| Crystal | Theory | E_vac − EF [eV] |
|---|---|---|
| (10-11) Chevrel-phase Mo6Se8Y surface | DFT-r2SCAN | 4.74 |